Within PBEsol, MgGa2Te3Se in P1 is found to have a B0 of 30 GPa.

ordered Cs0.25Rb0.75PbI3 in Pm was studied in MACE-MPA-0 (machine-learned potential), where its B0 equals 10 GPa.

Measurements on V (Im-3m) find a bulk modulus of 161.9 GPa (298 K). V in Im-3m was studied in LDA, where its B0 equals 210 GPa.

ordered Hf0.5Zr1.5Hg in P4mm was studied in PET-OMAD-S (machine-learned potential), where its B0 equals 104 GPa.

Within GFN1-xTB (tight binding), Zr3SeS2 in R32 is found to have a B0 of 60 GPa.

Within PBEsol, K4BeBi2 in R-3m is found to have a B0 of 13 GPa.

InNiBi in F-43m was studied in PBEsol, where its B0 equals 85 GPa.

Within PET-OMat-S (machine-learned potential), Pt2CuIn in I4/mmm is found to have a B0 of 168 GPa.